{"compound": "monoclinic HfO2", "system": "carbon on the oxygen site paired with zirconium on the hafnium site, charge +1, spin 1/2, on the O site with 3 Hf at a mean 2.08 Å, about C1 symmetry, nucleus: Hf with 7 O at 2.04 to 2.24 Å, 3.14 Å from the atom with the most spin", "method": "hybrid DFT (HSE06)", "remark": "the isotropic part lacks core polarization", "principal ¹⁷⁷Hf hyperfine value (smallest in size) [MHz]": 25.5, "principal ¹⁷⁷Hf hyperfine value (middle in size) [MHz]": 25.9, "principal ¹⁷⁷Hf hyperfine value (largest in size) [MHz]": 31.3}